tetragonal ordered Hf0.5Ti0.5N (space group No. 123) by DFT (r2SCAN) -> density of states N(E) averaged over approximately EF ± 0.4 eV 0.403 states/eV per atom
wurtzite gallium(III) antimonide, (10-10) surface, thickness t = 11.2 Å by WC (remark: doubtful: it includes the strain energy of another functional's geometry) -> specific surface energy 0.47 J/m2
ZrHf3N4 (space group C2/m) by MACE-MPA-0 (machine-learned potential) -> enthalpy of formation -1.81 eV/atom
rhombohedral Cu3TaSe3S (space group No. 160) by DFT (r2SCAN) -> enthalpy of formation -0.64 eV/atom
orthorhombic ordered Sn0.25Si0.75 (space group No. 42) by rSCAN -> calculated bandgap energy 0.28 eV
monoclinic H4FeMnO4 (space group No. 10) by hybrid DFT (HSE06) (remark: not the ground state) -> largest local magnetic moment (spin contribution) 4.316 Bohr magnetons
monoclinic PdPtNi2Ge2Si2 (space group No. 6) by WC -> density of states N(E) averaged over approximately EF ± 0.4 eV 0.291 states/eV per atom
triclinic In4YGaAl6N12 (space group No. 1) by DFT (PBEsol) -> density ρ 5.203 g cm⁻³, average nearest-neighbor distance 1.948 Å, length of lattice vector a 6.323 Å, b 6.594 Å, lattice constant c 8.434 Å, avg. distance from Ga to its 4 NNs 1.979 Å
SnSi2Ge3 (space group I-4m2), (100) surface, 6.1 Å film, hydrogen-capped by HSEsol -> calculated smallest valence-to-conduction band gap at the same k-point 1.673 eV
cubic lanthanum hexaboride (space group No. 221), (111) surface, thickness t = 4.8 Å by DFT (PBEsol) -> specific surface energy 1.90 J/m2
hexagonal niobium(IV) selenide (space group No. 194) by DFT (PBE) -> density of states N(E) averaged over approximately EF ± 0.4 eV 0.598 states/eV per atom
orthorhombic ordered In0.4Ga0.6Sb (space group No. 44), (100) surface, thickness t = 8.9 Å by DFT (PBEsol) -> CBM depth below vacuum 3.98 eV
SnPb2SeTe2 (space group P-3m1), (10-10) surface, 3.8 Å film by PET-OMAD-S (machine-learned potential) -> specific surface energy 0.54 J/m2
monoclinic ordered Ge0.375Si0.625 (space group No. 6), substitutional Al impurity at the Si site (Al_{Si}) (site 5 of 5), on 1 of 20 sublattice sites by PET-OMAD-S (machine-learned potential) -> energy of substitution 0.41 eV
HfNiSi2 (space group Pmn21), (100) surface, 5.8 Å film by SevenNet-l3i5 (machine-learned potential) -> specific surface energy 1.29 J/m2
orthorhombic potassium tetrafluoroiodate(III) (space group No. 69) by DFT (r2SCAN) -> calculated widest DOS gap near the Fermi level EF 3.446 eV, calculated highest occupied to lowest unoccupied eigenvalue gap 3.446 eV